When Ni3TeO6 (nickel orthotellurate) in R3 is calculated with Meep, on r²SCAN with the gap of HSE06, the wire grid polarizer contrast ratio at 365 nm is 0.2 dB and the WGP transmission T (λ = 365 nm) is 96 %.
When BiScCr2O8 in F222 is calculated with Meep, on r²SCAN+U with the gap of HSE06, the wire grid polarizer contrast ratio at 365 nm is 3.2 dB and the WGP transmission T (λ = 365 nm) is 89 %.
We ran Meep, on r²SCAN+U on VSbO5 in C2/c (gap: own, wavelength: 365, period: 100, width: 30, height: 150) and found that its wire grid polarizer contrast ratio at 365 nm is 4.0 dB and its WGP transmission T (λ = 365 nm) is 89 %.
We ran Meep, on r²SCAN with the gap of HSE06 on Ba5V5O14 in P-3m1 and found that its wire grid polarizer contrast ratio at 365 nm is 0.5 dB and its WGP transmission T (λ = 365 nm) is 94 %.